| formula | case | functional | remark | spin-up minus spin-down electron count in the atom's Voronoi cell [electrons] | net s-electron spin within the atom's projector augmented-wave sphere [electrons] | PAW-sphere p spin population of the atom [electrons] |
|---|---|---|---|---|---|---|
| c-silicon | Vac_{Si}–Vac_{Si} pair, charge +1, spin 1/2, about C2h symmetry, nucleus: Si with 4 Si at 2.35 to 2.37 Å, 5.91 Å from the atom with the most spin, mean of 4 alike | HSE | the ground state is unsure; not the lowest state that a search found | 0.009 | 0.001 | 0.003 |